r2SCAN predicts that a (001)-oriented surface of NiPd₂Zn₃ in P4/mmm (terminated by half a layer of Zn, with Pd, Zn and Ni beneath) has an outer atoms move out from slab middle (Zn) of -0.27 Å.

r2SCAN predicts that a (110)-oriented surface of B2 RhGa in Pm-3m (RhGa-terminated, with RhGa beneath) has an outer atoms move out from slab middle (Rh) of -0.12 Å and an outer atoms move out from slab middle (Ga) of 0.16 Å.